Computed values

Q: What does DFT (r2SCAN) give for Co2Fe5Pd [I-4m2] (+1.5% biaxial strain in the (001) plane, other dimensions held)?
A: The density of states within about 0.2 eV of the Fermi energy is 0.704 states/eV per atom, the spin polarisation in the vicinity of the Fermi level is -63.22 % and the maximum atom-resolved spin moment is 2.963 Bohr magnetons.

Task: estimate the DFT-PBEsol result for MnCo4Al2Cd [Pmmm] (on the lattice of MnCo4Al2In).
Answer: density of states within about 0.2 eV of the Fermi energy 0.648 states/eV per atom, spin polarisation in the vicinity of the Fermi level 24.18 % and maximum atom-resolved spin moment 2.635 Bohr magnetons